With LDA, we obtain for MoReS2Se2 [P-6m2] a total magnetic moment per atom of 0.0 μB per atom.